First-principles data

## gaseous AlCl2(OEt), name: dichloro(ethoxo)aluminium
binary-encounter-Bethe (BEB) theory on G0W0 levels//ωB97X-D3(BJ) results
remark: not checked against measurements
total electron-impact ionization cross section at 12 eV: 0.0964 Å²
total electron-impact ionization cross section at 15 eV: 1.72 Å²
total electron-impact ionization cross section at 20 eV: 5.60 Å²
total electron-impact ionization cross section at 30 eV: 11.1 Å²
total electron-impact ionization cross section at 50 eV: 15.5 Å²
total electron-impact ionization cross section at 70 eV: 16.4 Å²

## gaseous FeOCl, name: chlorooxoiron
binary-encounter-Bethe (BEB) theory on Hartree-Fock orbitals with an ωB97M-V threshold results
remark: not checked against measurements; its ionization threshold is unsure; a ground state's spin is unsure
total electron-impact ionization cross section at 12 eV: 0.0483 Å²
total electron-impact ionization cross section at 15 eV: 0.853 Å²

## gaseous SnO(OH), name: hydroxooxotin
binary-encounter-Bethe (BEB) theory on G0W0 levels//ωB97X-D3(BJ) results
remark: not checked against measurements
total electron-impact ionization cross section at 12 eV: 0.246 Å²
total electron-impact ionization cross section at 15 eV: 1.19 Å²
total electron-impact ionization cross section at 20 eV: 2.87 Å²
total electron-impact ionization cross section at 30 eV: 5.10 Å²
total electron-impact ionization cross section at 50 eV: 6.98 Å²
total electron-impact ionization cross section at 70 eV: 7.44 Å²

## gaseous Co(O2CH)2, name: bis(formato)cobalt
binary-encounter-Bethe (BEB) theory on G0W0 levels//ωB97X-D3(BJ) results
remark: not checked against measurements
total electron-impact ionization cross section at 12 eV: 0.0727 Å²
total electron-impact ionization cross section at 15 eV: 0.979 Å²
total electron-impact ionization cross section at 20 eV: 3.14 Å²
total electron-impact ionization cross section at 30 eV: 7.00 Å²
total electron-impact ionization cross section at 50 eV: 11.0 Å²
total electron-impact ionization cross section at 70 eV: 12.5 Å²

## gaseous AlCl3(NMe3), name: trichloro(trimethylamine)aluminium
binary-encounter-Bethe (BEB) theory on G0W0 levels//ωB97X-D3(BJ) results
remark: not checked against measurements
total electron-impact ionization cross section at 12 eV: 0.354 Å²
total electron-impact ionization cross section at 15 eV: 3.00 Å²
total electron-impact ionization cross section at 20 eV: 8.54 Å²
total electron-impact ionization cross section at 30 eV: 16.4 Å²
total electron-impact ionization cross section at 50 eV: 22.6 Å²
total electron-impact ionization cross section at 70 eV: 23.7 Å²

## gaseous OtBu, name: tert-butoxyl radical
binary-encounter-Bethe (BEB) theory on G0W0 levels//ωB97X-D3(BJ) results
remark: not checked against measurements
total electron-impact ionization cross section at 12 eV: 0.139 Å²
total electron-impact ionization cross section at 15 eV: 0.996 Å²
total electron-impact ionization cross section at 20 eV: 3.77 Å²
total electron-impact ionization cross section at 30 eV: 8.08 Å²
total electron-impact ionization cross section at 50 eV: 11.8 Å²
total electron-impact ionization cross section at 70 eV: 12.8 Å²

## gaseous ZnCl2(CO), name: carbonyldichlorozinc
binary-encounter-Bethe (BEB) theory on G0W0 levels//ωB97X-D3(BJ) results
remark: not checked against measurements
total electron-impact ionization cross section at 12 eV: 0.129 Å²
total electron-impact ionization cross section at 15 eV: 1.58 Å²
total electron-impact ionization cross section at 20 eV: 4.06 Å²
total electron-impact ionization cross section at 30 eV: 7.91 Å²
total electron-impact ionization cross section at 50 eV: 11.3 Å²
total electron-impact ionization cross section at 70 eV: 12.1 Å²

## gaseous HfCl3(OSiH3), name: trichloro(siloxo)hafnium
binary-encounter-Bethe (BEB) theory on Hartree-Fock orbitals with an ωB97M-V threshold results
remark: not checked against measurements
total electron-impact ionization cross section at 12 eV: 0.0756 Å²
total electron-impact ionization cross section at 15 eV: 1.61 Å²

## gaseous ScBr2(NH2), name: amidodibromoscandium
binary-encounter-Bethe (BEB) theory on G0W0 levels//ωB97X-D3(BJ) results
remark: not checked against measurements
total electron-impact ionization cross section at 12 eV: 0.910 Å²
total electron-impact ionization cross section at 15 eV: 3.64 Å²
total electron-impact ionization cross section at 20 eV: 7.39 Å²
total electron-impact ionization cross section at 30 eV: 11.8 Å²
total electron-impact ionization cross section at 50 eV: 14.8 Å²
total electron-impact ionization cross section at 70 eV: 15.1 Å²

## gaseous IrFCl3, name: trichlorofluoroiridium
binary-encounter-Bethe (BEB) theory on G0W0 levels//ωB97X-D3(BJ) results
remark: not checked against measurements
total electron-impact ionization cross section at 12 eV: 0.142 Å²
total electron-impact ionization cross section at 15 eV: 1.83 Å²
total electron-impact ionization cross section at 20 eV: 5.57 Å²
total electron-impact ionization cross section at 30 eV: 10.8 Å²
total electron-impact ionization cross section at 50 eV: 15.2 Å²
total electron-impact ionization cross section at 70 eV: 16.3 Å²

## gaseous SiCl3(NH2), name: aminotrichlorosilane
binary-encounter-Bethe (BEB) theory on G0W0 levels//ωB97X-D3(BJ) results
remark: not checked against measurements
total electron-impact ionization cross section at 12 eV: 0.123 Å²
total electron-impact ionization cross section at 15 eV: 1.80 Å²
total electron-impact ionization cross section at 20 eV: 5.47 Å²
total electron-impact ionization cross section at 30 eV: 10.5 Å²
total electron-impact ionization cross section at 50 eV: 14.6 Å²
total electron-impact ionization cross section at 70 eV: 15.3 Å²

## gaseous CrO2(OEt)2, name: diethoxodioxochromium
binary-encounter-Bethe (BEB) theory on G0W0 levels//ωB97X-D3(BJ) results
remark: not checked against measurements
total electron-impact ionization cross section at 12 eV: 0.237 Å²
total electron-impact ionization cross section at 15 eV: 1.77 Å²
total electron-impact ionization cross section at 20 eV: 6.02 Å²
total electron-impact ionization cross section at 30 eV: 12.6 Å²
total electron-impact ionization cross section at 50 eV: 18.9 Å²
total electron-impact ionization cross section at 70 eV: 20.8 Å²

## gaseous SbClBr2, name: dibromochloroantimony
binary-encounter-Bethe (BEB) theory on G0W0 levels//ωB97X-D3(BJ) results
remark: not checked against measurements
total electron-impact ionization cross section at 12 eV: 0.765 Å²
total electron-impact ionization cross section at 15 eV: 3.58 Å²
total electron-impact ionization cross section at 20 eV: 7.87 Å²
total electron-impact ionization cross section at 30 eV: 13.0 Å²
total electron-impact ionization cross section at 50 eV: 16.3 Å²
total electron-impact ionization cross section at 70 eV: 16.3 Å²